First-principles data

r2SCAN gives PtNb3C (Cmcm) a bulk modulus B of 234 GPa.
r2SCAN gives the 189Os Mössbauer parameters of C15 Os2Np an osmium isomer shift δIS (rel. to Ir-189 source) of -1.50 mm/s.
r2SCAN predicts that RhY2Si3 (P63/mmc) has an imaginary part of the interband dielectric function at 0.5 eV of 32, an imaginary part of the interband dielectric function at 0.75 eV of 34, an imaginary part of the interband dielectric function at 1 eV of 21, an imaginary part of the interband dielectric function at 1.25 eV of 17, an imaginary part of the interband dielectric function at 1.5 eV of 20 and an imaginary part of the interband dielectric function at 2 eV of 21.
r2SCAN predicts that Ga2Ni4LaCa2 (C2/m) has a L* of 79, a CIELAB red-green coordinate a* of 0.00, a CIELAB yellow-blue coordinate b* of 1 and a chroma (C*ab) of 1.
r²SCAN+rVV10 gives Sn2SbTe4 (Cmmm) a nearest-neighbour bond length d(Sn–Te) of 3.03 Å and a nearest-neighbour bond length d(Sb–Te) of 3.09 Å.
r2SCAN predicts that the 121Sb Mössbauer parameters of CuPd4SrSb2 (R-3m) has a chemical isomer shift of antimony with respect to InSb of 1.56 mm/s.
r2SCAN gives TcScLaO6 (C2) a density-of-states mass of conduction electrons of 6.7 m_0, a Nc at 300 K of 4.3e+20 cm^-3, a gap to the next-higher conduction band in the same spin channel of 0.04 eV, a separation between the spin-up and spin-down conduction band minima of 0.38 eV, a hole effective mass mp* of 12 m_0 and a valence-band density-of-states effective mass of 10 m_0.
r²SCAN+rVV10 predicts that C28H32NiP2S2 (P-1) has an electron effective mass of 12.00 m_0.